First-principles data

crystal; space group; functional; result
YPt2B; P6_222, no. 180; r²SCAN; "N_4d(EF) of Y in states/(eV·Y atom) 0.41; N_5d(EF) of Pt in states/(eV·Pt atom) 0.072; N_2p(EF) of B in states/(eV·B atom) 0.11"
Cd2FeGeO4; P1, no. 1; r²SCAN+U; bulk modulus B 87 GPa
Sc3MgCo2; P4/mmm, no. 123; r²SCAN; "closest Sc–Co contact distance 2.68 Å; minimum Mg–Mg interatomic distance 3.17 Å"
Y2CoCuGe4; Amm2, no. 38; r²SCAN; "interband contribution to ε2 at 3 eV 15; interband contribution to ε2 at 5 eV 9.9"
Hf5Sb; C2/m, no. 12; r²SCAN; "Vzz at the Sb nucleus -5.08 ×10²¹ V/m²; ηQ(Sb) 0.05; modulus of the antimony nuclear quadrupole coupling e²Qq/h 66.7 MHz; highest nuclear quadrupole resonance frequency of antimony 20.0 MHz"
Co5Rh; C2/m, no. 12; r²SCAN; elastic constant C46 -4.4 GPa
Ag2SbTe2Se; Cmc21; r²SCAN+rVV10; "Vzz at the Te nucleus 25.8 ×10²¹ V/m²; ηQ(Te) 0.08; Vzz at the Se nucleus 23.5 ×10²¹ V/m²; ηQ(Se) 0.52"
Eu2PdH4; Pnma, no. 62; r²SCAN; electron effective mass 1.10 m_0
Cs3Ba2PaS6; C2/m, no. 12; r²SCAN+rVV10; "hole mass 8° off the a-axis 1.9 m_0; b-axis hole effective mass 2.7 m_0; hole effective mass mh* at 8° from the (001) normal 7.0 m_0"
CaCo4Sn4Ge2; I-42m, no. 121; r²SCAN with spin–orbit coupling; "orbital moment of Co for c-axis magnetisation 0.006 μB; m_orb(Co) for M ∥ a 0.005 μB"
La2PTe; R-3m; r²SCAN+rVV10; "Vzz at the La nucleus 0.38 ×10²¹ V/m²; ηQ(La) 0.00; modulus of the lanthanum nuclear quadrupole coupling e²Qq/h 1.91 MHz; highest nuclear quadrupole resonance frequency of lanthanum 0.409 MHz; Vzz at the P nucleus 0.40 ×10²¹ V/m²; ηQ(P) 0.00"
BaCu4TiO(PO4)4; P4/nmm; r²SCAN; "electron density-of-states effective mass 8.9 m_0; effective density of states in the conduction band at room temperature 6.7e+20 per cm³; energy offset of the next same-spin conduction band 0.00 eV; effective hole mass 16 m_0; hole DOS mass mdh 10 m_0; NV (300 K) 8.5e+20 per cm³"